| Formula | Symmetry | Method | Magnetic ions' share of the states at the poorer edge of the gap by DMFT, taken as 0 if there is no gap or a wide band sets it [%] |
|---|---|---|---|
| monoclinic AlVO(BO3) | P2_1/c, No. 14 | r2SCAN+DMFT at 600 K | 42 |